{"compound": "a-Hf0.77La0.18Si0.05O1.91", "method": "r²SCAN with HSE06's shift", "remark": "a learned potential made the glass", "calculated optical band gap (Tauc) [eV]": 5.61, "RI at 633 nm": 2.070}
{"compound": "a-Si0.5B0.4Al0.1O1.75", "method": "r²SCAN+rVV10", "remark": "a learned potential made the glass", "mass density [g/cm^3]": 2.120, "Young's modulus [GPa]": 48.1, "mean coordination of the cations": 3.60, "average distance between bonded atoms [Å]": 1.547, "formation energy per atom (E_form) [eV per atom]": -2.81}
{"compound": "amorphous Ti85Si10Te5 oxide", "method": "r2SCAN meta-GGA", "remark": "a learned potential made the glass", "static dielectric constant ε_0": 24.4}
{"compound": "a-Te0.36Ge0.31Si0.19Ga0.14", "method": "r2SCAN meta-GGA", "remark": "a learned potential made the glass", "static dielectric constant ε_0": 18.8}
{"compound": "amorphous Ga18Te50S32", "method": "r²SCAN+rVV10", "remark": "a learned potential made the glass", "mass density [g/cm^3]": 4.775, "Young's modulus [GPa]": 24.8, "⟨CN⟩": 2.62, "average distance between bonded atoms [Å]": 2.526, "formation energy per atom (E_form) [eV per atom]": -0.237}
{"compound": "a-GaZnInOx (Ga:Zn:In = 57:34:9)", "method": "r²SCAN+rVV10", "remark": "a learned potential made the glass", "mass density [g/cm^3]": 5.524, "Young's modulus [GPa]": 107, "mean coordination of the cations": 4.51, "average distance between bonded atoms [Å]": 1.945, "formation energy per atom (E_form) [eV per atom]": -1.86}
{"compound": "amorphous Si66Al34 oxynitride with 35% N", "method": "r²SCAN+rVV10", "remark": "a learned potential made the glass", "mass density [g/cm^3]": 2.804, "Young's modulus [GPa]": 147, "mean coordination of the cations": 4.11, "average distance between bonded atoms [Å]": 1.732, "formation energy per atom (E_form) [eV per atom]": -2.29}
{"compound": "a-C-B-N-Si (26 at.% B, 24 at.% N and 5 at.% Si, balance C, mass density 2.987 g cm⁻³)", "method": "r²SCAN with HSE06's shift", "remark": "a learned potential made the glass; this method failed a lab check: refractive index", "RI at 633 nm": 2.814}
{"compound": "a-Se-Sb-Te (40 at.% Sb and 10 at.% Te, balance Se)", "method": "r²SCAN with HSE06's shift", "remark": "a learned potential made the glass", "RI at 1550 nm": 3.497}
{"compound": "a-Ti0.67W0.24Si0.09O2.24", "method": "r²SCAN+rVV10", "remark": "a learned potential made the glass", "mass density [g/cm^3]": 4.397, "Young's modulus [GPa]": 77.3, "mean coordination of the cations": 5.22, "average distance between bonded atoms [Å]": 1.880, "formation energy per atom (E_form) [eV per atom]": -2.93}
{"compound": "amorphous silicon barium lanthanum oxynitride (Si0.73Ba0.15La0.12O0.99N0.533)", "method": "r²SCAN+rVV10", "remark": "a learned potential made the glass", "mass density [g/cm^3]": 3.822, "Young's modulus [GPa]": 103, "mean coordination of the cations": 5.00, "average distance between bonded atoms [Å]": 2.129, "formation energy per atom (E_form) [eV per atom]": -2.46}
{"compound": "amorphous Si36B35Na29 oxide", "method": "r²SCAN+rVV10", "remark": "a learned potential made the glass", "average distance between bonded atoms [Å]": 1.831, "formation energy per atom (E_form) [eV per atom]": -2.64}
{"compound": "a-La0.57Nb0.43O1.93", "method": "r²SCAN+rVV10", "remark": "a learned potential made the glass", "mass density [g/cm^3]": 5.661, "Young's modulus [GPa]": 79.1, "mean coordination of the cations": 6.67, "average distance between bonded atoms [Å]": 2.312, "formation energy per atom (E_form) [eV per atom]": -3.42}
{"compound": "amorphous silicon zirconium oxynitride (Si0.88Zr0.12O0.878N0.748)", "method": "r²SCAN+rVV10", "remark": "a learned potential made the glass", "mass density [g/cm^3]": 3.156, "Young's modulus [GPa]": 153, "mean coordination of the cations": 4.25, "average distance between bonded atoms [Å]": 1.770, "formation energy per atom (E_form) [eV per atom]": -2.07}
{"compound": "a-Te0.3Ge0.29As0.22Sb0.19", "method": "r²SCAN+rVV10", "remark": "a learned potential made the glass", "mass density [g/cm^3]": 5.538, "Young's modulus [GPa]": 31.1, "⟨CN⟩": 3.07, "average distance between bonded atoms [Å]": 2.657, "formation energy per atom (E_form) [eV per atom]": 0.0804}
{"compound": "a-Si0.56Zr0.23B0.21O1.89", "method": "r2SCAN meta-GGA", "remark": "a learned potential made the glass", "static dielectric constant ε_0": 6.26}
{"compound": "Fe0.44Co0.35B0.21 amorphous alloy", "method": "r2SCAN meta-GGA", "remark": "a learned potential made the glass", "mass density [g/cm^3]": 7.745, "⟨CN⟩": 12.2, "average distance between bonded atoms [Å]": 2.443, "formation energy per atom (E_form) [eV per atom]": -0.00117}
{"compound": "amorphous silicon oxynitride (SiO0.839N0.774)", "method": "r²SCAN+rVV10", "remark": "a learned potential made the glass", "mass density [g/cm^3]": 2.768, "Young's modulus [GPa]": 161, "mean coordination of the cations": 4.01, "average distance between bonded atoms [Å]": 1.691, "formation energy per atom (E_form) [eV per atom]": -1.93}
{"compound": "a-Se0.52Te0.3In0.11Sn0.07", "method": "r²SCAN with HSE06's shift", "remark": "a learned potential made the glass", "RI at 1550 nm": 3.686}
{"compound": "Zr0.53B0.4Mo0.07 amorphous alloy", "method": "r2SCAN meta-GGA", "remark": "a learned potential made the glass", "mass density [g/cm^3]": 6.301, "⟨CN⟩": 11.1, "average distance between bonded atoms [Å]": 2.780, "formation energy per atom (E_form) [eV per atom]": -0.320}
{"compound": "a-Se-P (10 at.% P, balance Se)", "method": "r²SCAN with HSE06's shift", "remark": "a learned potential made the glass", "RI at 1550 nm": 2.713}
{"compound": "a-Se0.57As0.23Te0.2", "method": "r²SCAN with HSE06's shift", "remark": "a learned potential made the glass", "RI at 1550 nm": 3.186}
{"compound": "a-Zn0.78Ga0.12Al0.1O1.11", "method": "r²SCAN with HSE06's shift", "remark": "a learned potential made the glass", "RI at 633 nm": 1.965}
{"compound": "a-Ta0.5La0.25Nb0.25O2.25", "method": "r²SCAN with HSE06's shift", "remark": "a learned potential made the glass", "calculated optical band gap (Tauc) [eV]": 4.47, "RI at 633 nm": 2.083}